Computed values

Task: estimate the PBEsol on HSE06 geometries result for a complex of Hf-site W and Hf-site Zr in m-hafnium oxide (charge 0, spin 1, about C1 symmetry, nucleus: O with 1 Zr at 2.04 Å, 1 W at 2.05 Å and 1 Hf at 2.11 Å, 2.05 Å from the atom with the most spin).
Answer: ¹⁷O isotropic hyperfine coupling constant 3.25 MHz, ¹⁷O dipolar hyperfine coupling T (A∥ = a_iso + 2T) -2.58 MHz, CQ(¹⁷O) -2.63 MHz and atomic spin population (Voronoi partitioning) 0.091 electrons